Calculated properties

Crystal & Symmetry & Method & Calculated E$_{gap}$ [eV] \\
\hline
rhombohedral CsICl$_{2}$ (caesium dichloroiodide) & R$\bar{3}$m & HSEsol & 3.23 \\